Simulation summary

Q: What does PBEsol give for ordered Mg0.25Zn0.75S0.5Se0.5 (space group #38)?
A: The lowest zone-center optical phonon frequency (negative if imaginary) is 55.67 cm-1, the average high-frequency dielectric constant is 6.135 and the directionally averaged long-wavelength refractive index is 2.477.